With PBE, we obtain for C6Ga (P6/mmm) a density of 2.322 g/cm³, a mean distance to the nearest neighbour of 1.722 Å, a lattice constant a of 4.270 Å, a lattice constant c of 6.422 Å and a mean distance from the Ga site to its 18 nearest neighbours of 3.765 Å. With PBEsol, we obtain for BAlN2 (P3m1) a density of 3.334 g/cm³, a mean distance to the nearest neighbour of 1.649 Å, a lattice constant a of 2.846 Å, a lattice constant c of 18.69 Å and a mean distance from the B site to its 4 nearest neighbours of 1.676 Å. With PBE, we obtain for rock-salt indium mononitride (3 GPa) a density of 8.356 g/cm³, a mean distance to the nearest neighbour of 2.339 Å and a shortest distance from In to another atom of 2.339 Å. Experiment gives InN (wurtzite, P63mc) at ambient pressure a density of 6.88 g/cm³ (300 K). With PBEsol, we obtain for Al2NP (P4/mmm) a density of 3.305 g/cm³, a mean distance to the nearest neighbour of 2.303 Å, a lattice constant a of 3.285 Å, a lattice constant c of 4.605 Å and a mean distance from the Al site to its 6 nearest neighbours of 2.316 Å. Calculations on LuNbO6Pb2 (P4/mmm) with r2SCAN yield a density of 9.005 g/cm³, a mean distance to the nearest neighbour of 2.178 Å, a lattice constant a of 4.166 Å, a lattice constant c of 8.268 Å and a mean distance from the Nb site to its 2 nearest neighbours of 1.925 Å. With LDA, we obtain for CoTe4V (Cmmm) a density of 7.508 g/cm³, a mean distance to the nearest neighbour of 2.516 Å, a lattice constant a of 8.465 Å, a lattice constant b of 8.667 Å, a lattice constant c of 3.740 Å and a mean distance from the Te site to its 3 nearest neighbours of 2.550 Å. With PBEsol, we obtain for manganese tetraboride (MnB4) (Immm) (AFM, alternating (110) planes) a density of 4.541 g/cm³ and a mean distance to the nearest neighbour of 1.773 Å. Experimentally, MnB4 (monoclinic) has a density of 4.45 g/cm³ (theoretical density from lattice). With PBE, we obtain for TaNb2WC2 (P3m1) (P3m1 order with 10% unlike pairs) a density of 11.62 g/cm³, a mean distance to the nearest neighbour of 2.172 Å, a lattice constant a of 3.115 Å and a lattice constant c of 19.54 Å. With PBEsol, we obtain for ThCo2Ge2 (P4/nmm) (spins alternating (100) planes) a density of 10.31 g/cm³ and a mean distance to the nearest neighbour of 2.512 Å. With PBEsol, we obtain for willemite-II trisilicon tetranitride (under biaxial strain of -4.5% in the (110) plane) a density of 3.698 g/cm³, a mean distance to the nearest neighbour of 1.704 Å, a shortest distance from Si to its first shell of neighbours of 1.699 Å, a longest distance from Si to its first shell of neighbours of 1.737 Å and a strain normal to the (110) plane of 2.599 %. Experimentally, unstrained Si3N4 (phase not stated) has a density of 3.2 g/cm³. With PBEsol, we obtain for In2GaAs3 (Imm2) a density of 5.528 g/cm³, a mean distance to the nearest neighbour of 2.514 Å, a lattice constant a of 4.196 Å, a lattice constant b of 12.60 Å, a lattice constant c of 5.955 Å and a mean distance from the As site to its 4 nearest neighbours of 2.576 Å. With PBEsol, we obtain for ordered PbS0.25Te0.75 (Pm) a density of 8.170 g/cm³, a mean distance to the nearest neighbour of 3.054 Å, a lattice constant a of 7.745 Å, a lattice constant b of 4.462 Å, a lattice constant c of 7.758 Å and a β of the conventional cell of 109.5 °. Calculations on KS2Y (R-3m) with PBE yield a density of 3.047 g/cm³, a mean distance to the nearest neighbour of 2.880 Å, a lattice constant a of 4.052 Å, a lattice constant c of 22.10 Å and a mean distance from the K site to its 6 nearest neighbours of 3.211 Å. As measured, it has a = 4.022 Å (α-NaFeO2 type, X-ray diffraction). Calculations on MoSSe3W (P3m1) with PBE+D3(BJ) yield a density of 7.924 g/cm³, a mean distance to the nearest neighbour of 2.490 Å, a lattice constant a of 3.246 Å, a lattice constant c of 12.61 Å and a mean distance from the Mo site to its 6 nearest neighbours of 2.521 Å. With LDA, we obtain for Mg6S2SeTe3 (Cm) a density of 3.404 g/cm³, a mean distance to the nearest neighbour of 2.535 Å, a lattice constant a of 15.74 Å, a lattice constant b of 4.290 Å, a lattice constant c of 10.04 Å and a β of the conventional cell of 104.8 °. Calculations on OSe5Sr2Zr2 (Amm2) with PBE yield a density of 4.664 g/cm³, a mean distance to the nearest neighbour of 2.600 Å, a lattice constant a of 6.272 Å, a lattice constant b of 7.202 Å, a lattice constant c of 12.12 Å and a mean distance from the O site to its 2 nearest neighbours of 1.987 Å. Calculations on rock-salt PbSe (Fm-3m) (+0.8% uniaxial strain along [110]) with PBEsol yield a density of 8.336 g/cm³, a mean distance to the nearest neighbour of 3.051 Å, a shortest distance from Se to its first shell of neighbours of 3.051 Å, a longest distance from Se to its first shell of neighbours of 3.057 Å and a mean transverse strain of -0.257 %. As measured, unstrained PbSe (cubic, Fm-3m) has a density of 8.15 g/cm³. With PBEsol, we obtain for HfO8SnZr2 (P-4m2) a density of 7.534 g/cm³, a mean distance to the nearest neighbour of 2.054 Å, a lattice constant a of 3.574 Å, a lattice constant c of 10.48 Å and a mean distance from the Sn site to its 4 nearest neighbours of 2.059 Å. Calculations on F12K2PbW (Cmmm) with LDA yield a density of 4.524 g/cm³, a mean distance to the nearest neighbour of 2.005 Å, a lattice constant a of 7.252 Å, a lattice constant b of 7.668 Å, a lattice constant c of 9.204 Å and a mean distance from the Pb site to its 6 nearest neighbours of 2.057 Å. With PBEsol, we obtain for Al12Ti (Im-3) a density of 2.820 g/cm³, a mean distance to the nearest neighbour of 2.742 Å, a lattice constant a of 7.593 Å and a mean distance from the Ti site to its 12 nearest neighbours of 2.742 Å. Calculations on O4VW (Pc) with PBE yield a density of 8.088 g/cm³, a mean distance to the nearest neighbour of 2.005 Å, a lattice constant a of 4.940 Å, a lattice constant b of 4.929 Å, a lattice constant c of 5.155 Å and a β of the conventional cell of 102.2 °. Calculations on Bi (Im-3m) with PBE yield a density of 10.94 g/cm³, a mean distance to the nearest neighbour of 3.454 Å, a lattice constant a of 3.988 Å and a shortest distance from Bi to another atom of 3.454 Å. When Bi (native bismuth, R-3m) is measured, the density is 9.8 g/cm³. With PBE, we obtain for ordered Mo0.5W0.5 (Cmmm) a density of 14.57 g/cm³, a mean distance to the nearest neighbour of 2.746 Å, a lattice constant a of 3.167 Å, a lattice constant b of 4.487 Å, a lattice constant c of 4.488 Å and a mean distance from the Mo site to its 8 nearest neighbours of 2.746 Å. With PBEsol, we obtain for CCrN2Ta2 (Imm2) a density of 12.48 g/cm³, a mean distance to the nearest neighbour of 2.090 Å, a lattice constant a of 3.061 Å, a lattice constant b of 4.300 Å, a lattice constant c of 9.177 Å and a mean distance from the Ta site to its 6 nearest neighbours of 2.172 Å.